Simulation summary

With r2SCAN, we obtain for BiNbO4 in Pbcn (remark: with spin-orbit coupling) an E_hull (compound itself excluded from the hull) of 36 meV/atom. With r2SCAN, we obtain for monoclinic Mg3V2O8 in C2/m an E_hull (compound itself excluded from the hull) of -24 meV/atom.